Calculated properties

orthorhombic Hf3SnC (Cmcm) by r²SCAN → states at Fermi level with spin-orbit coupling 0.43 per eV per atom
orthorhombic Cu14AuAs (Amm2) by r²SCAN → states at Fermi level with spin-orbit coupling 0.32 per eV per atom
TaFe2Ru (P4mm) by r²SCAN → states at Fermi level with spin-orbit coupling 0.25 per eV per atom, cohesive energy with spin-orbit coupling 5.87 eV/atom
monoclinic VAu (C2/m) by r²SCAN → states at Fermi level with spin-orbit coupling 0.62 per eV per atom
Th3Ni4Si4 (Immm) by r²SCAN → states at Fermi level with spin-orbit coupling 0.60 per eV per atom
rhombohedral Hf3ZrMn8 (R3m) by r²SCAN → states at Fermi level with spin-orbit coupling 0.63 per eV per atom, cohesive energy with spin-orbit coupling 4.28 eV/atom
orthorhombic Sr4CuAu3 (Pmm2) by r²SCAN → states at Fermi level with spin-orbit coupling 0.58 per eV per atom
tetragonal Cs4Pa3O10 (I4/mmm) by r²SCAN → states at Fermi level with spin-orbit coupling 0.25 per eV per atom
orthorhombic La3Ir4Zn4 (Immm) by r²SCAN → states at Fermi level with spin-orbit coupling 0.42 per eV per atom, cohesive energy with spin-orbit coupling 4.47 eV/atom
CoPd2Pt8 (C2/m) by r²SCAN → states at Fermi level with spin-orbit coupling 1.23 per eV per atom
Sc4MgCu2Au (R-3m) by r²SCAN → states at Fermi level with spin-orbit coupling 0.82 per eV per atom
tetragonal MgZrPd2Bi2 (I-42d) by r²SCAN → states at Fermi level with spin-orbit coupling 0.012 per eV per atom
monoclinic Ag5SbTe4 (C2/m) by r2SCAN+rVV10 → states at Fermi level with spin-orbit coupling 0.07 per eV per atom
rhombohedral W2Cr3Si (R-3m) by r²SCAN → states at Fermi level with spin-orbit coupling 0.79 per eV per atom, cohesive energy with spin-orbit coupling 5.07 eV/atom
Ba6Ge2Bi (Immm) by r²SCAN → states at Fermi level with spin-orbit coupling 0.27 per eV per atom
monoclinic CaEu2OsO6 (P21/c) by r²SCAN → states at Fermi level with spin-orbit coupling 1.00 per eV per atom